isolated Ru adatom on Mo(110) whose top layer contains Ge at a fraction of 1/4 by r2SCAN+rVV10 (remark: the added element's arrangement is assumed) → distance to the nearest Mo atom (at its lowest site) 2.38 Å, height above the clean surface's outermost atom (at its lowest site) 1.33 Å, Bader charge (at its lowest site) -0.59 e, magnitude of its Hirshfeld spin moment (at its lowest site) 0.28 μB